β-Si3N4 in P63/m, Sb on N's site, charge -3, spin 1/2, on the N site with 3 Si at a mean 1.74 Å, about C1 symmetry, nucleus: N with 3 Si at 1.71 to 1.78 Å, 4.25 Å from the atom with the most spin
functional: HSE06
remark: this charge is never the stable one
isotropic ¹⁴N hyperfine coupling a: 14.5 MHz
axial ¹⁴N hyperfine coupling b (A∥ = a + 2b): 1.85 MHz
quadrupole coupling eQVzz/h of ¹⁴N: -2.22 MHz
field-gradient asymmetry η: 0.14
net spin on the atom (in its Voronoi cell): 0.042 electrons
net s spin on the atom (in its PAW sphere): 0.005 electrons